Simulation summary

Crystal	Symmetry	System	Method	Remark	Result
Ru(0001), with a quarter layer of O in hcp hollows (2×2)	-	1.01 nm² cell	RPBE//r²SCAN+rVV10	-	electronic work function 5.00 eV
180° DW on (21-30) in wurtzite-type GaN	-	an IDB* with a kink every 2½ cells, whose step moves those kinks, at +5% biaxial strain across the polar axis	r²SCAN+rVV10	not checked against measurements; small changes of the gap are unreliable	calculated electronic band gap (of a single domain, on the supercell's k-mesh) 1.70 eV; calculated electronic band gap (with the walls, on the supercell's k-mesh) 1.67 eV; valence band maximum referenced to the monodomain VBM 0.02 eV; conduction band edge relative to a single domain's 0.00 eV
defect complex of an oxygen vacancy and an added nitrogen atom near the a-SiO2/a-InGaZnO4 heterointerface (model 2)	-	6.6 Å into the amorphous InGaZnO4 from interface 1	HSE	one site in one model; a metastable level; this method missed its lab check	thermodynamic charge-state transition energy (0/-1) measured from the valence band top of amorphous InGaZnO4 1.24 eV
single Cu adatom on Cu(100) with a 3:1 Cu:Ta mixed surface layer	-	-	transition-state theory on r²SCAN+rVV10	not checked against measurements; a lower route may have been missed; the adatom is partly embedded, or the surface buckles under it; the added element's arrangement is assumed; the prefactor is assumed, and may be tenfold off	Γ_ex per path for adatom exchange with a surface atom at 25 °C 2.5e+08 s⁻¹; Γ_ex per path for adatom exchange with a surface atom at 100 °C 1.8e+09 s⁻¹; Γ_ex per path for adatom exchange with a surface atom at 250 °C 1.7e+10 s⁻¹; Γ_ex per path for adatom exchange with a surface atom at 400 °C 5.7e+10 s⁻¹
Al	Fm-3m, #225	freestanding 0.69-nm-thick (111)-oriented thin film, 3 atomic layers, with 7.3 Cl atoms/nm² adsorbed in an ordered layer on the top face	PBEsol on rescaled r²SCAN geometries	this method missed its lab check on elements' work functions; partly reconstructed from the ideal cut	(Φ_top + Φ_bottom)/2 4.40 eV
InGaZnO4 (amorphous)	-	O atom (bonded to 1 Ga and 3 Zn at 1.84 to 2.27 Å), defect-free, quenched sample 7	HSE06 on r²SCAN geometries	such values missed their lab check; a learned potential made the glass	¹⁷O quadrupolar coupling constant C_Q 2.28 MHz
gaseous CuCp(CNMe)	-	name: (cyclopentadienyl)(methyl isocyanide)copper	r²SCAN-D4//ωB97X-D3(BJ)	not checked against measurements; the ion is at best metastable	vertical detachment energy (VDE) of the anion 1.07 eV
gaseous SnF3I	-	name: trifluoroiodotin	r²SCAN-D4//ωB97X-D3(BJ)	not checked against measurements	vertical ionisation energy (VIE) 11.05 eV; adiabatic ionisation potential (AIP) 10.58 eV; adiabatic EA 2.76 eV
wurtzite-structure Ga0.75Sc0.25N with 4.17% of its cation sites occupied by Y	-	stress-free, one quasi-random Ga34Sc12Y2N48 cell	GGA-PBEsol	not checked against measurements	ε_11^S (static, ⊥ c) 11.27; static relative permittivity ε_r along c at constant strain 13.86
baddeleyite-type HfO2	-	Y(Hf) defect, charge +1, spin 1, about C1 symmetry, nucleus: Y with 7 O at 2.17 to 2.36 Å, part of the defect, 2.36 Å from the atom with the most spin	DD-PBE0 on HSE06 geometries	a lower, rearranged state exists	Voronoi spin population of the atom -0.002 electrons
a parallel bilayer of H-MoTe2 in AbA BcB stacking	-	at +4% biaxial strain, sites lettered from the bottom, anions in capitals	r²SCAN+rVV10	not checked against measurements	electron transfer between the layers (positive when the upper layer gains electrons) 2.26 ×10¹² cm⁻²
He–Ba pair (neutral atoms, isolated)	-	lowest electronic state found, relative to the separate atoms	scalar-relativistic r²SCAN	not checked against measurements	two-body interaction energy at 0.8 Å separation 69.71 eV; two-body interaction energy at 0.9 Å separation 46.65 eV; two-body interaction energy at 1 Å separation 32.31 eV; two-body interaction energy at 1.1 Å separation 22.98 eV; two-body interaction energy at 1.2 Å separation 16.58 eV; two-body interaction energy at 1.3 Å separation 12.01 eV
gaseous GeH3(CF3)	-	name: (trifluoromethyl)germane	ωB97M-V without VV10//ωB97X-D3(BJ)	not checked against measurements	isotropic static electronic polarizability 7.14 Å³
hydroxylated monoclinic ZrO2(001), with 7.5 bridging OH per nm²	-	etch step *Zr + *OH + HCl(g) → *Zr-Cl + H2O(g) (HCl turning OH into H2O), 1.07 nm² cell	HSE06-D3(BJ)//r²SCAN+rVV10	not checked against measurements	adsorption energy E_ads before reaction (negative = exothermic) -0.41 eV; reaction energy from separated reactants to separated products 0.08 eV; overall reaction energy at the best site identified (reactants and products both separated) -0.11 eV; energy of reaction from infinitely separated reactants to surface-bound products prior to desorption -0.99 eV
dangling orbital on arsenic back-bonded to two Ga atoms close to where Al2O3 meets the As-terminated (001) face of GaAs	-	0.7 Å into the GaAs from interface 1, the upper As-terminated (001) face of GaAs against Al2O3, total charge 0, reaction: As• + H2 → As-H + H	r²SCAN + harmonic transition-state theory	one path at one site in one model; a route with other bond changes is lower; the released atom ends up bonded, not free; only H's modes are counted; no tunnelling; not checked against measurements	forward H/D kinetic isotope effect at 125 °C 3.8; forward H/D kinetic isotope effect at 400 °C 2.6
gas-phase reaction Ta(iPr)F4 → TaF4 + iPr	-	-	r²SCAN-D4//PBE0-D3(BJ)	-	bond strength as the dissociation enthalpy at T = 298 K 244.1 kJ/mol
gas-phase oxidative addition of SiH2Cl2 to Ni(CO)3 to form Ni(SiH2Cl)Cl(CO)3	-	-	ωB97X-D3(BJ)	-	Hirshfeld partial charge on the Ni atom of the first reactant -0.04 e; r(Si-Cl) for the reacting bond of reactant 2 2.04 Å; Mayer's bond order for the reacting silicon-chlorine bond in the second-listed reactant 1.18; Hirshfeld charge on Si in the second reactant 0.35 e
monolayer HfSe2 on a polar monolayer of α-In2Se3-type In2S3	-	1×1 on 1×1 cells, the polar layer strained to fit, the polar layer's dipole away from HfSe2, which lies on its sixfold side	r²SCAN+rVV10	not checked against measurements	energy per unit area required to separate the layers 17.17 meV Å⁻²; interlayer distance between facing atomic planes 3.060 Å; Δn_e (polar layer → HfSe2) -2.07 ×10¹² cm⁻²
reaction Mo(acac)* + H* → Mo* + Hacac* on Mo(321)	-	Hacac: acetylacetone (enol), acac: acetylacetonate	harmonic transition-state theory on optB88-vdW//rev-vdW-DF2	the same calculation in rev-vdW-DF2 missed its lab check on barriers; a much lower path may exist; only an estimate, as no saddle converged	common logarithm of the rate constant of the forward reaction in s⁻¹ per site, at 200 °C and unit coverages -13.3; common logarithm of the rate constant of the forward reaction in s⁻¹ per site, at 300 °C and unit coverages -8.4; common logarithm of the rate constant of the forward reaction in s⁻¹ per site, at 400 °C and unit coverages -5.0; log10 of the site-normalized backward rate constant in s⁻¹ at unit coverages, 300 °C 3.1
gas-phase dissociative ionization e⁻ + Ga(OiPr) → Ga⁺ + OiPr + 2 e⁻	-	-	ωB97M-V//ωB97X-D3(BJ)	not checked against measurements	E_th (thermochemical, 0 K) 10.01 eV
Au	Fm-3m, #225	substitutional Zn on the Au site at the (111) intrinsic stacking fault	RPBE on rescaled r²SCAN geometries (VASP)	not checked against measurements	E_seg at the site nearest the fault plane, negative for binding -0.014 eV
amorphous 2:2:1 indium-gallium-zinc oxide	-	O atom (bonded to 2 In, 1 Ga and 1 Zn at 1.92 to 2.37 Å), defect-free, quenched sample 7	HSE06 on r²SCAN geometries	such values missed their lab check; a learned potential made the glass	¹⁷O quadrupolar coupling constant C_Q 3.71 MHz
Ge(111), with one H on each top Ge atom	-	etch step (*Ge)3Ge(OH) + HF(g) → (*Ge)2GeF(OH) + *GeH (HF breaking the Ge-Ge back bond), 1.25 nm² cell	transition-state theory on rev-vdW-DF2//r²SCAN+rVV10	r2SCAN+rVV10 missed its lab check on barriers	log₁₀[k(25 °C)/s⁻¹] for reaction from the adsorbed complex -19.9; log₁₀[k(250 °C)/s⁻¹] for reaction from the adsorbed complex -5.9; log₁₀[k(600 °C)/s⁻¹] for reaction from the adsorbed complex 1.6
intermetallic RuAl	Pm-3m, #221	Al(i) defect	RPBE	the same calculation in r2SCAN missed its lab check on diffusion in compounds; its lowest form is Al on Ru's site plus Ru interstitial; a lower path may exist; uses lower magnetic states in which it wasn't relaxed	migration energy 0.35 eV; E_a of diffusion including the defect formation energy, stoichiometric compound at 300 °C 5.41 eV; energy of the migration saddle point above the unreconstructed defect configuration 0.22 eV
amorphous 2:1:1 indium-gallium-zinc oxide	-	O atom (bonded to 1 In, 1 Ga and 1 Zn; 2.83 Å from the defect) at an O vacancy (charge 0; the missing O was bonded to 4 In; nearest metals In at 1.9 Å, In at 2.2 Å, In at 2.6 Å, In at 2.7 Å and Zn at 3.2 Å)	HSE06 on r²SCAN geometries	such values missed their lab check; a learned potential made the glass	¹⁷O quadrupolar coupling constant C_Q 5.77 MHz
Zn grown pseudomorphically on Ta(110)	-	-	r²SCAN+rVV10	this method missed its lab check on wetting	film growth energy per atom for ML 1 with unstrained bulk metal as the reference (negative sign = wetting) -0.55 eV; formation energy per atom of monolayer 2 relative to the unstrained bulk metal 0.04 eV; formation energy per atom of monolayer 3 relative to the unstrained bulk metal 0.06 eV; difference in surface energy between the 1 ML-covered and clean substrate, film atoms referenced to the bulk metal -1.16 J m-2; adsorption energy per atom of the first monolayer, free-atom reference (positive = exothermic) 2.24 eV; energy change per atom on swapping the first monolayer with the substrate's outermost layer 1.13 eV
amorphous 5:1:6 indium-gallium-zinc oxide	-	O atom (of a hydroxyl; neighbours Zn at 1.94 Å (which has 4 O), Zn at 2.22 Å (5 O), In at 2.26 Å (6 O); H at 0.991 Å; 0.99 Å from the defect) at interstitial H (charge +1; as a hydroxyl; nearest metals Zn at 2.2 Å, Zn at 2.3 Å, Zn at 2.4 Å, In at 2.8 Å and In at 2.9 Å)	LAK ΔSCF on r²SCAN geometries	a learned potential made the glass; without the cell's charged background, about 0.2 eV higher per unit of positive charge	O 1s XPS binding energy shift vs. the mean over O atoms in the defect-free film 1.48 eV
an adatom of Ti on free-standing monolayer InSe	-	-	r²SCAN+rVV10 + spin-orbit coupling	such values missed their lab check	trap level E_t − E_v (+/2+) 0.14 eV; trap depth E_c − E_t (+/2+) 1.90 eV; ε(+2/+1) vs. vacuum -6.10 eV; trap level E_t − E_v (0/+) 0.93 eV; donor ionization energy (0/+) 1.12 eV; ε(+1/0) vs. vacuum -5.31 eV
TiN(001)/m-HfO2(010)/TiN(001) stack	-	O atom (bonded to 3 Hf at 2.08 to 2.12 Å; 3.1 Å from the defect's centre; 4.3 Å into the monoclinic HfO2(010) from the electrode's outer plane) at N on O's site (4.3 Å into the monoclinic HfO2(010) from the electrode's outer plane) in a stack	LAK ΔSCF on r²SCAN geometries	atoms' shifts narrowly missed their lab check; one small model of the interface; the stack has a lower, rebuilt form; includes a wider rearrangement of the stack	change in the same atom's O 1s binding energy on introducing the defect 0.60 eV
gaseous PCl3	-	name: phosphorus trichloride	binary-encounter-Bethe (BEB) theory on Hartree-Fock orbitals with an ωB97M-V threshold	not checked against measurements	σ_max (total electron-impact ionization) 12.0 Å²; electron impact energy at maximum σ_ion 70 eV
complex of a Ga vacancy and 3 added H near the a-HfO2/a-InGa3Zn2O8 interface	-	3.0 Å into the amorphous InGa3Zn2O8 from interface 1	TASK	one site in one model; includes a wider rearrangement of the stack; the same calculation in HSE06 missed its lab check	thermodynamic charge-state transition energy (+3/0) measured from the valence band top of amorphous InGa3Zn2O8 0.61 eV
gas-phase reaction Ti(C5Me5)(OMe)3 → Ti(C5Me5)H(OMe)2 + HCHO	-	-	ωB97M(2)//PBE0-D3(BJ)	not checked against measurements	enthalpy of activation at 298 K (one step) 225.5 kJ/mol